Ta2CoAl3 (space group P63/mmc, no. 194) | PET-OMat-S (machine-learned potential) | E_f: -0.40 eV per atom
CaCu2Ge (space group P63/mmc) | PET-MAD-S 1.6 (machine-learned potential) | E_f: -0.31 eV per atom
Hf2InN (space group R3m, no. 160) | PET-OMat-S (machine-learned potential) | E_f: -1.04 eV per atom
Ta2W3Mo2 (space group C2/m, no. 12) | HSE06 | E_f: -0.11 eV per atom